amorphous SiO2 surface with an OH density of 4.1 nm⁻², reaction O-H* + RuO4 → O-RuO3(OH)* at a full inhibitor layer of butyltrihydroxysilane (bound by Si(nBu)(OH)3 + H* → SiC4H11O2* + H2O; 2.8 per nm²), less one molecule per cell,, A = 1.45 nm², P = 10 Pa
functional: transition-state theory on HSE06-D3(BJ)//r²SCAN+rVV10
remark: not checked against measurements; one patch of a glass that a learned potential made; the slab has a lower form; with estimated vibrations
log10 k_fwd (k_fwd in s⁻¹, adsorbed reactant) at 250 °C: -1.7

a-Si3N4 slab terminated by NH2 (4.3 nm⁻²) and NH (4.3 nm⁻²), reaction Ru(dmbd)(CO)3 → RuC9H10O3(NH2)* (in which the surface's Si-N bond parts, with what it took from the surface in brackets; Ru(dmbd)(CO)3 = tricarbonyl(2,3-dimethylbutadiene)ruthenium) at a full inhibitor layer of butanal (bound by butanal → C4H8O*; 0.9 per nm²), A = 1.16 nm², P = 10 Pa
functional: transition-state theory on optB88-vdW//r²SCAN+rVV10
remark: not checked against measurements; its edge-sharing tetrahedra may be unusually reactive; one patch of a glass that a learned potential made; the slab has a lower form; with estimated vibrations
log10 k_fwd (k_fwd in s⁻¹, adsorbed reactant) at 250 °C: -2.2

amorphous Al2O3 surface with an OH density of 7.2 nm⁻², reaction [C2H3O2]* + AlMe3 → Me* + [C2H3O2]AlMe2* (AlMe3 = trimethylaluminium) at a full inhibitor layer of acetic acid (bound by AcOH + OH* → C2H3O2* + H2O; 5.4 per nm²), A = 1.11 nm², P = 10 Pa
functional: transition-state theory on ωB97M-V//r²SCAN+rVV10
remark: not checked against measurements; from a constrained structure, not a true saddle; one patch of a glass that a learned potential made; the reference layer relaxed to a lower form; the slab has a lower form; with estimated vibrations
log10 k_fwd (k_fwd in s⁻¹, adsorbed reactant) at 250 °C: -6.6

pristine W(110), reaction Hf(MeCp)2Me(OMe) → Hf(MeCp)2(OMe)* + Me* (Hf(MeCp)2Me(OMe) = methoxo(methyl)bis(methylcyclopentadienyl)hafnium) at a full inhibitor layer of ethanol (bound by EtOH → C2H5O* + ½ H2; 6.7 per nm²), less one molecule per cell,, A = 1.48 nm², P = 10 Pa
functional: transition-state theory on rev-vdW-DF2//r²SCAN+rVV10
remark: not checked against measurements; an unconfirmed saddle; the reference layer relaxed to a lower form; with estimated vibrations
log10 k_fwd (k_fwd in s⁻¹, adsorbed reactant) at 250 °C: -10.1

bare Ru(0001), reaction Ru(PhEt)(Et-chd) → Ru(PhEt)* + Et-chd* (Ru(PhEt)(Et-chd) = (1-ethyl-1,4-cyclohexadiene)(ethylbenzene)ruthenium) at a full inhibitor layer of butanal (bound by butanal → C4H7O* + ½ H2; 3.8 per nm²), less one molecule per cell,, 1.57 nm² cell, gas at 10 Pa
functional: transition-state theory on optB88-vdW//r²SCAN+rVV10
remark: not checked against measurements; from a constrained structure, not a true saddle; the inhibitors move aside, over an unknown barrier; with estimated vibrations
log10 k_fwd (k_fwd in s⁻¹, adsorbed reactant) at 250 °C: -2.7

amorphous HfO2 with 6.7 OH per nm², carrying the product of O-H* + RuO4 → O-RuO3(OH)*, reaction RuO3(OH)* + H2 → RuHO2(OH)2*, A = 1.19 nm², P = 10 Pa
functional: transition-state theory on HSE06-D3(BJ)//r²SCAN+rVV10
remark: not checked against measurements; its electronic state is in doubt; one patch of a glass that a learned potential made; other bonds change too; with estimated vibrations
log10 k_fwd (k_fwd in s⁻¹, adsorbed reactant) at 250 °C: -3.2